Computed values

With r²SCAN, we obtain for CaAg5Al7 (Imm2) a unscreened plasma energy of free electrons of 4.83 eV, a least unscreened plasma energy over polarisations of 4.55 eV, a lowest plasmon of 12.61 eV, a plasmonic quality −ε1/ε2 at 633 nm of 0.26, a sunlight absorbed by an opaque piece of 32 % and a daylight through a 10 nm film of 14 %.

Calculations on orthorhombic La₃MoC₃ (Cmcm) with r²SCAN yield a unscreened plasma energy of free electrons of 2.24 eV, a least unscreened plasma energy over polarisations of 1.28 eV, a lowest plasmon of 11.82 eV, a sunlight absorbed by an opaque piece of 57 %, a daylight through a 10 nm film of 31 % and a width of hyperbolic range of 0.28 eV.

With r²SCAN, we obtain for Ho4FeGa12 (Im-3m) a unscreened plasma energy of free electrons of 4.08 eV, a lowest plasmon of 14.57 eV, a plasmonic quality −ε1/ε2 at 633 nm of 0.17, a sunlight absorbed by an opaque piece of 33 %, a daylight through a 10 nm film of 16 % and a mean interband ε2 from 800 to 2500 nm of 54.

Calculations on BaMg2InSi (I4mm) with r²SCAN yield a unscreened plasma energy of free electrons of 3.62 eV, a least unscreened plasma energy over polarisations of 2.31 eV, a lowest plasmon of 11.25 eV, a sunlight absorbed by an opaque piece of 50 %, a daylight through a 10 nm film of 27 % and a width of hyperbolic range of 0.38 eV.

Calculations on cubic MgPdAgAu (F4̄3m) with r²SCAN yield a unscreened plasma energy of free electrons of 7.88 eV, a plasmonic quality −ε1/ε2 at 633 nm of 1.2, a sunlight absorbed by an opaque piece of 22 %, a daylight through a 10 nm film of 45 % and a mean interband ε2 from 800 to 2500 nm of 10.

Calculations on NdCuSi (P63/mmc) with r²SCAN yield a unscreened plasma energy of free electrons of 2.88 eV, a least unscreened plasma energy over polarisations of 1.58 eV, a lowest plasmon of 14.29 eV, a plasmonic quality −ε1/ε2 at 633 nm of 0.21, a sunlight absorbed by an opaque piece of 49 % and a daylight through a 10 nm film of 49 %.

With r²SCAN, we obtain for orthorhombic Ca₃Rh₂As₃ (Cmcm) a unscreened plasma energy of free electrons of 3.08 eV, a least unscreened plasma energy over polarisations of 2.16 eV, a lowest plasmon of 15.40 eV, a sunlight absorbed by an opaque piece of 53 %, a daylight through a 10 nm film of 40 % and a width of hyperbolic range of 0.00 eV.

Calculations on orthorhombic RhCuZnGa (Pmmm) with r²SCAN yield a unscreened plasma energy of free electrons of 6.38 eV, a least unscreened plasma energy over polarisations of 5.70 eV, a lowest plasmon of 16.46 eV, a plasmonic quality −ε1/ε2 at 633 nm of 0.62, a sunlight absorbed by an opaque piece of 37 % and a daylight through a 10 nm film of 48 %.

With r²SCAN, we obtain for tetragonal Y₄ScZn₅ (P4/mmm) a unscreened plasma energy of free electrons of 3.86 eV, a least unscreened plasma energy over polarisations of 3.08 eV, a lowest plasmon of 12.85 eV, a sunlight absorbed by an opaque piece of 48 %, a daylight through a 10 nm film of 27 % and a width of hyperbolic range of 0.00 eV.

Calculations on CuAu4Al3 (I4/mmm) with r²SCAN yield a unscreened plasma energy of free electrons of 7.24 eV, a least unscreened plasma energy over polarisations of 6.08 eV, a lowest plasmon of 16.21 eV, a plasmonic quality −ε1/ε2 at 633 nm of 0.68, a sunlight absorbed by an opaque piece of 24 % and a daylight through a 10 nm film of 17 %.

With r²SCAN, we obtain for YTiFe4 (F-43m) a unscreened plasma energy of free electrons of 3.17 eV, a lowest plasmon of 9.22 eV, a plasmonic quality −ε1/ε2 at 633 nm of 0.32, a sunlight absorbed by an opaque piece of 39 %, a daylight through a 10 nm film of 21 % and a mean interband ε2 from 800 to 2500 nm of 40.

Calculations on orthorhombic Ni₂Cu₃Zn₃ (Pmmm) with r²SCAN yield a unscreened plasma energy of free electrons of 6.17 eV, a least unscreened plasma energy over polarisations of 5.05 eV, a lowest plasmon of 11.10 eV, a plasmonic quality −ε1/ε2 at 633 nm of 0.26, a sunlight absorbed by an opaque piece of 32 % and a daylight through a 10 nm film of 23 %.